Calculated properties

1. SiC [P63mc], Cu on Si's site at the C core of the Frank partial of vacancy type, 4H polytype, Burgers vector 1/4[0001], line along ⟨11-20⟩, fault plane (0001), lowest core structure found, one defect per 12.3 Å of line: dielectric-dependent r²SCAN hybrid on r²SCAN geometries (remark: the same calculation in r2SCAN missed its lab check in Si; the clean core has a lower form, which was corrected for; the core shifts or is rebuilt, so it depends on the defects' spacing) defect–dislocation binding energy for q = -1, positive for attraction 2.97 eV